Computed values

[DFT-HSE06] corundum (aluminium oxide), (H(i)–Mg(Al)) defect complex, +1 charge state, S = 1/2, symmetry close to C1 (remark: this charge is never the stable one): total spin-up minus spin-down population of the Al atoms = -0.02 electrons, total spin-up minus spin-down population of the H atoms = 0.00 electrons, total spin-up minus spin-down population of the Mg atoms = 0.00 electrons, total spin-up minus spin-down population of the O atoms = 1.02 electrons
[DFT-HSE06] AlN (aluminium nitride), V(Al) center, q = -2, S = 1/2, approximate Cs symmetry: total spin-up minus spin-down population of the Al atoms = 0.01 electrons, total spin-up minus spin-down population of the N atoms = 0.99 electrons